Calculated properties

formula; theory; B-H distance (new bond, first product) [Å]; BO_Mayer(B–H) of the new bond in product 1; partial atomic charge (Hirshfeld) on B in product 1 [e]; Al-Br bond length in the second product (bond formed by the reaction) [Å]; second-product Mayer bond order for the newly created Al–Br bond; q_Hirshfeld(Al) in product 2 [e]
homogeneous gas reaction in which BH₂Br and AlH₃ swap ligands to yield BH₃ and AlH₂Br; ωB97X-D3(BJ); 1.20; 0.98; 0.18; 2.25; 1.18; 0.49